DFT results

PBEsol run on clean Si(111)-2×2 with adatoms, band of the Si-H stretch of SiH bonded to four Si (one mode per cell) at the reacting site after the step Si2H6(g) → Si2H5* + H* (at an adatom and the nearest rest atom (bare Si and bare Si)), 1.5 nm² per periodic cell (remark: the product may have lower forms) finished: mean length of the bonds involved in the stretch = 1.512 Å
r2SCAN+rVV10 run on (0001) surface of β-Si3N4 bearing 6.0 NH2 and 6.0 NH per square nanometer, band of the C-H stretch of CH3 bonded to N (the higher in wavenumber of 2 such; 2 modes per cell) at the reacting site after the step N-H* + SiMe2(NMe2)2 → N-SiMe2(NMe2)* + HNMe2, 1.5 nm² per periodic cell (remark: the product may have lower forms) finished: mean length of the bonds involved in the stretch = 1.099 Å, Cartesian spring constant between the bonded atoms along the internuclear axis = 27.8 eV/Å²
r2SCAN+rVV10 run on amorphous SiO2 slab bearing 4.1 OH per square nanometer of surface, band of the antisymmetric Si-O stretch of O bonded to two Si (one mode per cell) at the reacting site after the step O-H* + Si2Cl6 → O-Si(SiCl3)Cl2* + HCl (SiCl3 = trichlorosilyl), 1.5 nm² per periodic cell (remark: one small patch, and a learned potential made the glass; the product may have lower forms) finished: mean length of the bonds involved in the stretch = 1.613 Å, Cartesian spring constant between the bonded atoms along the internuclear axis = 27.3 eV/Å²